Computed values

When CoNi$_5$Pd$_2$ (Immm, no. 71) is calculated with DFT-r2SCAN, the mean Bader basin volume (Co) is 10.4 Å³, the mean Bader basin volume (Ni) is 11.0 Å³ and the mean Bader basin volume (Pd) is 15.0 Å³.
We ran DFT-r2SCAN on Sr$_2$LaAu (Amm2, no. 38) and found that its mean Bader basin volume (Sr) is 41.4 Å³, its mean Bader basin volume (La) is 42.0 Å³ and its mean Bader basin volume (Au) is 44.6 Å³.
We ran DFT-r2SCAN on Sr2MgGa2 (P4/mbm) and found that its mean Bader basin volume (Sr) is 22.1 Å³, its mean Bader basin volume (Mg) is 22.6 Å³ and its mean Bader basin volume (Ga) is 40.3 Å³.
We ran r²SCAN+U on CdNiPt2O6 (Cmmm) and found that its mean Bader basin volume (Cd) is 13.2 Å³, its mean Bader basin volume (Ni) is 11.4 Å³, its mean Bader basin volume (Pt) is 12.8 Å³ and its mean Bader basin volume (O) is 10.3 Å³.
When VW$_4$Al (C2/m, no. 12) is calculated with DFT-r2SCAN, the mean Bader basin volume (V) is 10.4 Å³, the mean Bader basin volume (W) is 18.2 Å³ and the mean Bader basin volume (Al) is 8.3 Å³.
We ran DFT-r2SCAN on KZnP (P63/mmc) and found that its mean Bader basin volume (K) is 21.4 Å³, its mean Bader basin volume (Zn) is 18.5 Å³ and its mean Bader basin volume (P) is 32.5 Å³.
When Rb$_2$LiAsI$_6$ (I4, no. 79) is calculated with r²SCAN+rVV10, the mean Bader basin volume (Rb) is 30.9 Å³, the mean Bader basin volume (Li) is 4.2 Å³, the mean Bader basin volume (As) is 18.3 Å³ and the mean Bader basin volume (I) is 49.4 Å³.
When BiPt$_2$O$_6$ (P-31m, no. 162) is calculated with DFT-r2SCAN, the mean Bader basin volume (Bi) is 16.9 Å³, the mean Bader basin volume (Pt) is 12.3 Å³ and the mean Bader basin volume (O) is 12.1 Å³.